Calculations on Al₃Pt₂Ni₂Si₅ (Fmm2) with r²SCAN+rVV10 (remark: doubtful: it includes the strain energy of another functional's geometry) yield a mixing enthalpy with respect to P4/mmm NiPtAl₄ and P4/mmm NiPtSi₄ of -122.1 meV per atom.